First-principles data

Q: What does r²SCAN+rVV10 give for Hg7Cd8RuTe8S8 (P1)?
A: The magnetization M is 0.00 Bohr magnetons per atom.

Task: estimate the optB86b-vdW result for Sr2PtAl (R3m).
Answer: magnetization M 0.00 Bohr magnetons per atom

Task: estimate the PBEsol result for CaScAs (I4/mmm).
Answer: magnetization M 0.19 Bohr magnetons per atom

Q: What does r2SCAN give for TaSi (Pnma)?
A: The magnetization M is 0.00 Bohr magnetons per atom.